Computed values

When a defect pair of Zr at the Hf position and La at the Hf position in monoclinic HfO2 (charge 0, spin 1/2, about C1 symmetry, nucleus: Hf with 7 O at 2.02 to 2.46 Å, 2.04 Å from the atom with the most spin) is calculated with r2SCAN on HSE06 geometries (remark: the isotropic part lacks core polarization), the isotropic component of the ¹⁷⁷Hf hyperfine tensor is -19.0 MHz and the axial part (A∥ − A_iso)/2 of the ¹⁷⁷Hf hyperfine tensor is -0.81 MHz.